First-principles data

Within DFT (r2SCAN), Zr$_{0.33}$B$_{0.31}$Cu$_{0.29}$Mo$_{0.07}$ metallic glass (remark: a learned potential made the glass) is found to have a material density of 7.030 g/cm3, an average number of nearest neighbors per atom of 11.2, a mean bond length of 2.670 Å and an E$_{form}$ of -0.229 eV per atom.
a-Zn$_{0.5}$Ge$_{0.25}$W$_{0.2}$Mg$_{0.05}$O$_{1.65}$ was studied in DFT (r2SCAN) (remark: a learned potential made the glass), where its low-frequency dielectric constant equals 9.45.